First-principles data

1. behierite (TaBO4): r²SCANh, of the electrons alone, at long wavelengths birefringence δ 0.012, optical refractive index 2.136
2. InSbO3 [Pnma]: r²SCANh, of the electrons alone, at long wavelengths birefringence δ 0.084, optical refractive index 2.258